Within r2SCAN meta-GGA, Sc2Ni2Se7 [Fd-3m] is found to have a mass density of 5.592 g/cm³, a mean nearest-neighbour (NN) spacing of 2.465 Å, a lattice parameter a of 12.18 Å and an average Se-site bond length (first coordination sphere) of 2.459 Å.

Cu1 Mn5 Pt6 [C2/m, #12] was studied in DFT (PBEsol) (remark: not the ground state), where its mass density equals 14.67 g/cm³, its mean nearest-neighbour (NN) spacing equals 2.634 Å, its lattice parameter a equals 9.131 Å, its cell parameter along the b axis equals 5.535 Å, its c equals 8.093 Å and its angle between the a and c axes of the conventional cell equals 123.4 °.

Ba1 Ir1 La2 [R3̄m, #166] was studied in DFT (PBEsol), where its mass density equals 6.556 g/cm³, its mean nearest-neighbour (NN) spacing equals 3.185 Å, its lattice parameter a equals 4.211 Å, its c equals 30.06 Å and its ⟨d⟩ from the Ir site to its 6 NNs equals 2.843 Å.

Al2 Nb5 W1 [P4̄m2, #115] was studied in r2SCAN meta-GGA, where its mass density equals 8.554 g/cm³, its mean nearest-neighbour (NN) spacing equals 2.603 Å, its lattice parameter a equals 5.109 Å, its c equals 5.224 Å and its ⟨d⟩ from the Nb site to its 14 NNs equals 2.996 Å.

Co4Al3Ni [Immm] was studied in r2SCAN meta-GGA, where its mass density equals 6.743 g/cm³, its mean nearest-neighbour (NN) spacing equals 2.447 Å, its lattice parameter a equals 2.880 Å, its cell parameter along the b axis equals 3.984 Å, its c equals 16.11 Å and its ⟨d⟩ from the Al site to its 12 NNs equals 2.591 Å.

Within r2SCAN+D3(BJ), S4 Ti1 W1 [Cm, #8] is found to have a mass density of 5.426 g/cm³, a mean nearest-neighbour (NN) spacing of 2.402 Å, a lattice parameter a of 12.24 Å, a cell parameter along the b axis of 3.218 Å, a c of 5.671 Å and an angle between the a and c axes of the conventional cell of 99.44 °.

Lu1 Sn1 Zn1 [P6₃/mmc, #194] was studied in DFT (PBEsol), where its mass density equals 9.628 g/cm³, its mean nearest-neighbour (NN) spacing equals 2.815 Å, its lattice parameter a equals 4.588 Å, its c equals 6.795 Å and its ⟨d⟩ from the Lu site to its 14 NNs equals 3.182 Å.

Within r2SCAN meta-GGA, Co3 Mo1 [R3̄m, #166] is found to have a mass density of 9.994 g/cm³, a mean nearest-neighbour (NN) spacing of 2.477 Å, a lattice parameter a of 5.047 Å, a c of 18.49 Å and a ⟨d⟩ from the Mo site to its 12 NNs of 2.530 Å.